First-principles data

Calculations on TiCo4Ni4 (I4/mmm) with r²SCAN (remark: doubtful: it includes the strain energy of another functional's geometry) yield a ΔH$_{mix}$ relative to TiNi$_{8}$ (I4/mmm) and TiCo$_{8}$ (I4/mmm) of 23.46 meV/atom.